La3Ru8B6 in Fmmm by r2SCAN meta-GGA → atomic volume 14.0 Å³/atom
GaGeSe in P-3m1 by r²SCAN+D4 → E_hull (compound itself excluded from the hull) 9 meV atom⁻¹
Pd2Be3Si in P63/mmc by r2SCAN meta-GGA → ΔEf -0.37 eV per atom
BiITe in F4̄3m, (211) face by r²SCAN+rVV10 (remark: may be polar) → γ_surf 0.30 J/m^2